Calculated properties

According to PBEsol, a rhombohedral HfTi3C2N2(11-20) slab (space group R3m, No. 160) (4.6 Å slab) has a density of states within about 0.2 eV of the Fermi level of 0.432 states/eV per atom.

At the TM level, the (1 0 0) surface plane of monoclinic Pd2AgSn8 intermetallic (space group C2/m, No. 12) (8.2 Å slab) shows a density of states within about 0.2 eV of the Fermi level of 0.471 states/eV per atom.

According to PBEsol, the (10-10) surface plane of hexagonal Hf3Pd2In3 intermetallic (space group P-62m, No. 189) (12.9 Å slab) has a density of states within about 0.2 eV of the Fermi level of 0.765 states/eV per atom.

At the PBEsol level, the (001) surface of Ru5AuGa6 (space group Immm) (12.7 Å film) shows a density of states within about 0.2 eV of the Fermi level of 0.763 states/eV per atom.

According to rev-vdW-DF2, the (1 0 0) surface plane of orthorhombic Pd5Sn intermetallic (space group Cmmm, No. 65) (8.0 Å slab) has a density of states within about 0.2 eV of the Fermi level of 0.840 states/eV per atom.

According to HSE06, the (10-10) surface plane of hexagonal Ti2RuAl3 intermetallic (space group P6_3/mmc, No. 194) (8.8 Å slab) has a density of states within about 0.2 eV of the Fermi level of 0.701 states/eV per atom.

At the r²SCAN level, the (100) surface of Ca2CuO2Cl2 (space group I4/mmm) (9.6 Å film) shows a density of states within about 0.2 eV of the Fermi level of 0.147 states/eV per atom.

At the optB88-vdW level, tetragonal RuPt4Pd intermetallic (space group P4/mmm, No. 123) shows a density of states within about 0.2 eV of the Fermi level of 1.373 states/eV per atom.

At the vdW-DF3-opt2 level, the (1 1 0) surface plane of tetragonal La3Cu2Zn intermetallic (space group P4/mmm, No. 123) (7.7 Å slab) shows a density of states within about 0.2 eV of the Fermi level of 1.063 states/eV per atom.

According to HSE12, the (11-20) surface plane of rhombohedral TiPd4Al3 intermetallic (space group R-3m, No. 166) (10.9 Å slab) has a density of states within about 0.2 eV of the Fermi level of 0.393 states/eV per atom.

According to r2SCAN+SOC, the (0 1 0) surface plane of orthorhombic MgPd2 intermetallic (space group Pnma, No. 62) (8.2 Å slab) has a density of states within about 0.2 eV of the Fermi level of 0.284 states/eV per atom.

According to HSE12s, a trigonal scandium hafnium nitride Sc2Hf3N4(10-11) slab (space group P-3m1, No. 164) (10.8 Å slab) has a density of states within about 0.2 eV of the Fermi level of 0.261 states/eV per atom.